crystal & space group & case & functional & length of the shortest Be–N bond at the defect center [Å] \\
\hline
wurtzite GaN & P63mc & Cd on Ga's site next to interstitial Be, charge +1, C1 but nearly Cs symmetry & HSE06 at r²SCAN's lattice & 1.605 \\